crystal, system, functional, "shortest Sc–O separation, defect charge -1 [Å]", "Sc off-site displacement, q = -1 [Å]", "shortest Sc–O separation, defect charge -2 [Å]", "Sc off-site displacement, q = -2 [Å]"
rhombohedral YOF, Sc_{Y} defect, r2SCAN, 2.12, 0.27, 2.03, 0.16